Simulation summary

harmonic transition-state theory on rev-vdW-DF2 run on H transfer from adsorbed CpH to the Al/Ir-terminated IrAl(110) surface to form adsorbed Cp (remark: this method missed its lab check on barriers) finished: log10 of the forward rate constant in s⁻¹ at 200 °C = 3.8, log10 of the forward rate constant in s⁻¹ at 300 °C = 5.5, log10 of the forward rate constant in s⁻¹ at 400 °C = 6.6, log10 of the reverse rate constant in s⁻¹ at 300 °C, per site at unit coverages = 4.6, log₁₀ of the surface reaction probability per collision from the gas phase at 300 °C = 0.0
ωB97M-V without VV10//ωB97X-D3(BJ) run on gaseous Zr(SiMe3)Cl3, name: trichloro(trimethylsilyl)zirconium (remark: not checked against measurements) finished: static isotropic electronic polarizability α_iso = 22.9 Å^3
HSE06-D3(BJ)//r²SCAN+rVV10 run on pristine amorphous InGaZnO₄, etch step CF3I(g) → CF3 (on 1 O) + I (on 2 Zn) (CF3I breaking its C-I bond), 1.16 nm² slab model (remark: not checked against measurements; one patch of a glass that a learned potential made) finished: adsorption energy ΔE_ads of the unreacted species (more negative = more strongly bound) = -1.02 eV, ΔE_rxn from isolated reactants to product = -3.16 eV
HSE06-D3(BJ)//r²SCAN+rVV10 run on amorphous Al2O3 with 7.2 OH per nm², reaction EtOH → OEt* + H* (by O-H scission; EtOH = ethanol), 1.11 nm² cell (remark: not checked against measurements; one patch of a glass that a learned potential made; the product is barely a minimum; the slab has a lower form) finished: energy of the adsorbed products relative to the separated reactants = -0.56 eV
r²SCAN molecular dynamics run on Si(110), with one H on each top Si atom, then modified (added H: 4.8 per nm²), recoil ejection of SiH3 from the surface, individual trajectory after a 4.104 eV surface-normal kick toward the vacuum on SiH₃ as a whole, linked to the slab by 1 Si–Si bond, its Si located 0.97 Å below the uppermost atom, 1.25 nm² cell at 0 K finished: ΔE_pot(t = 11.73 fs) = 0.68 eV, ΔE_pot(t = 21.92 fs) = 1.37 eV, ΔE_pot(t = 37.24 fs) = 2.16 eV, ΔE_pot(t = 55.31 fs) = 2.89 eV, ΔE_pot(t = 79.51 fs) = 3.33 eV
harmonic transition-state theory on rev-vdW-DF2 run on the reaction MoCp(CO)2(NO)* → MoCp(CO)2* + NO* on Mo(110) precovered with 4.6 H per nm², 1.75 nm² cell (remark: this method missed its lab check on clean surfaces' barriers; only an estimate, as no saddle converged; may be too fast, as any rise to the separated fragments isn't counted) finished: log10 of the forward rate constant in s⁻¹ at 200 °C = 6.1, log10 of the forward rate constant in s⁻¹ at 300 °C = 7.4, log10 of the forward rate constant in s⁻¹ at 400 °C = 8.2, log10 of the reactive uptake coefficient at 300 °C, excluding site blocking by the layer = 0.0
r²SCAN+rVV10 run on HfO₂ (Pca2₁), coherently strained (111) film, -1% biaxial, single ferroelectric domain, 1-axis long, 3-axis parallel to the fluorite-referenced polarization finished: clamped-ion term e33^(0) = 0.63 C/m², e33 (internal-strain contribution) = -2.16 C/m², clamped-ion elastic constant C33 = 466 GPa
HSE06-D3(BJ)//r²SCAN+rVV10 run on LaF₃(0001), reaction La* + F* + HNMe2(g) → La(NMe2)* + HF(g) at a top La atom (originally bonded to 9 F), A = 1.33 nm² per surface cell (remark: not checked against measurements) finished: reaction energy of ligand uptake = 1.67 eV
r²SCAN+rVV10 on rescaled r²SCAN geometries run on ZrN in Fm3̄m, Cl interstitial defect (Clᵢ), most stable site, Cl takes a site of N and pushes that atom out, Cl next to 4 N and 6 Zr, host N displaced off the lattice sites, Cl taken from HCl with release of H2 (remark: not checked against measurements; the small cell strains the interstitial, raising its energy) finished: solution energy E_sol excluding zero-point energy = 7.25 eV, energy of dissolution (r2SCAN ZPVE included) = 7.26 eV
rev-vdW-DF2 with HSE06 band edges run on WO₃ in P2₁/c, C dopant on a W site (C_{W}), chemical potentials referenced to the elemental phases (remark: not checked against measurements) finished: defect formation energy at mid-gap = 7.24 eV, most stable charge state with the Fermi level at midgap = 2 e
optB88-vdW//rev-vdW-DF2 run on Mo₈P₅ in Pm (remark: not checked against measurements) finished: heat of formation at 298 K from solid molybdenum and black phosphorus, with harmonic phonons = -0.451 eV per atom
r²SCAN+rVV10 run on bare CoSi2(111), ending in a Si-Co-Si trilayer, Cl atom (bonded to Si and Co of the surface; one of 2 alike) of reacted SOCl2 (split into OS (on Co and Si) and 2 × Cl (on Co and Si)), coverage 0.91 per nm² (remark: other products may be lower) finished: bond length between adsorbate Cl and surface Si = 2.18 Å, bond length between adsorbate Cl and surface Co = 2.38 Å, z − z(top heavy atom of the adsorbate-free surface) = 1.7 Å
r²SCAN on r²SCAN+rVV10 geometries run on bare TiN(100), surface N atom (bonded to 5 Ti, and to Al of the adsorbate; 0.1 Å above the adsorbate-free surface's top heavy atom) beside intact adsorbed AlMe2(OiPr), coverage 0.86 per nm² finished: Bader charge on N in the ground state = -2.00 e, Bader atomic charge q(N) in the core-hole final state, hole charge counted = -1.62 e
HSE06 ΔSCF on r²SCAN geometries run on amorphous oxide of In and Ga in the atomic ratio 1:1, In atom (neighbours O at 2.05, 2.06, 2.13, 2.17 and 2.20 Å; nearest metal Ga at 3.07 Å), defect-free, melt-quenched sample 2 (remark: not checked against measurements; a learned potential made the glass) finished: In 3d core-level binding energy shift relative to the In average in the defect-free film = -0.13 eV
B2GP-PLYP-D3(BJ)//ωB97X-D3(BJ) run on the gas-phase dissociative electron attachment e⁻ + SiHMe(OEt)2 → SiH(OEt)2 + CH3⁻ (remark: not checked against measurements) finished: thermodynamic threshold (T = 0 K) = 4.00 eV
HSE run on hexagonal CdSe, Co interstitial defect (Coᵢ) (remark: a lower state may be missing; spin-orbit coupling matters here, and is left out; less sure for a partly filled d or f shell; this method missed its lab check) finished: (+/2+) double donor level above the valence band = 0.73 eV, (+/2+) double donor level below the conduction band = 0.85 eV
ωB97M-V/SMD//B3LYP-D4 with no outer waters and a literature proton hydration energy run on the aqueous equilibrium [PtCl2(OH)2(H2O)2] + Cl⁻ + H⁺ ⇌ [PtCl3(OH)(H2O)2] + H2O (remark: not checked against measurements, and ωB97M-V/SMD's mean absolute error on binding constants is 8.1 log units) finished: logarithm of the equilibrium constant (log_10 K) at 25 °C = 9.6, standard reaction Gibbs energy at 25 °C = -55.0 kJ mol⁻¹
r²SCAN+rVV10 run on initially unpassivated, dimerized germanium (100) in the buckled p(2×2) structure, after taking up 3.1 HF per nm² by adsorption, A = 1.28 nm² per surface cell finished: mean QTAIM (Bader) atomic charge in the starting surface, surface Ge subsequently bonded to 1 added F = 0.10 e, mean QTAIM (Bader) atomic charge of surface Ge in the modified surface, 1 added F attached = 0.68 e, average backbond length to Ge before the modification for surface Ge bound to 1 of the added F (intact backbonds only) = 2.529 Å, mean interatomic distance along intact Ge–Ge back bonds in the modified surface, for surface Ge binding 1 added F = 2.467 Å
PBEsol + Landauer transport run on Sn at the Σ7 (213̄0) symmetric tilt boundary about [0001] in hcp Ru, substitutional at Ru site, 1.64 solute atoms/nm² (remark: the same calculation in r2SCAN missed its lab check on pure metals' clean boundaries; may not be converged) finished: increase in resistance-area product over the clean boundary = 0.166 fΩ m², ASR (area-specific resistance) = 0.746 fΩ m², average probability of electron reflection = 52.1 %, areal Landauer conductance = 0.6988 ×10¹⁵ S/m²
HSE06 on r²SCAN geometries run on In-Ga-Zn oxide (amorphous, 1:2:1 metal atomic ratio), O atom (bonded to 2 In and 1 Ga at 1.94 to 2.14 Å), defect-free, melt-quenched sample 3 (remark: such values missed their lab check; a learned potential made the glass) finished: nuclear quadrupole coupling constant C_Q of ¹⁷O = 3.11 MHz
r²SCAN+rVV10 run on unsupported (001) thin film of β-phase (C2/m) Ga₂O₃ with a thickness of 6 cation layers, 2×1 slab supercell, top and bottom each binding 2 HF per 37 Å² cell, (hkl) in the 12.2 × 3.0 × 5.8 Å setting (remark: not checked against measurements) finished: cation layer 1 effective coordination number (layers numbered from the surface, mean of top and bottom) = 4.9, cation layer 2 effective coordination number (layers numbered from the surface, mean of top and bottom) = 4.9, cation layer 3 effective coordination number (layers numbered from the surface, mean of top and bottom) = 4.9
r²SCAN+rVV10 run on monoclinic (P21/c) HfO2 with La on 12.5% of the cation sites, Ce on 6.25% of the cation sites and compensating vacancies on 3.12% of the O sites, stress-free, one quasi-random Hf26La4Ce2O62 cell (remark: not checked against measurements) finished: isotropic aggregate bulk modulus, (KV + KR)/2 = 165 GPa, VRH shear modulus = 81 GPa
r²SCAN+SOC + Boltzmann transport with a constant mean free path run on SnNi₂Zr₂ in P4/mbm, r2SCAN-relaxed structure (remark: the same calculation in r2SCAN missed its lab check; the mean Hall coefficient's sign depends on the scattering that is assumed; so anisotropic that a polycrystal's value can lie far from the mean) finished: low-field ordinary Hall constant at 295 K for a field applied along the a direction (positive if hole-like) = 0.722 ×10⁻¹⁰ m³/C, normal Hall coefficient at 295 K in a weak magnetic field parallel to c (negative for n-type conduction) = 4.54 ×10⁻¹⁰ m³/C, low-field ordinary Hall constant at 295 K, averaged over field directions (positive if hole-like) = 2.00 ×10⁻¹⁰ m³/C
rev-vdW-DF2//r²SCAN+rVV10 run on amorphous SiO₂ bearing 2.1 trimethylsiloxy groups and 2.1 OH groups per nm², etch step (*O)3Si(OSi(CH3)3) + HF(g) → (*O)3SiF + Si(CH3)3(OH)(g) (HF replacing OSi(CH3)3), Si site, reactant r(Si-O) = 1.59, 1.61, 1.65, 1.65 Å, rupture of the 1.59 Å bond, A_cell = 1.45 nm² (remark: r2SCAN+rVV10 missed its lab check on barriers; one patch of a glass that a learned potential made; one site of one small amorphous model) finished: forward barrier from the adsorbed state = 1.03 eV, saddle-point energy relative to the separated-reactant asymptote = 0.61 eV, reverse barrier from the adsorbed products = 1.00 eV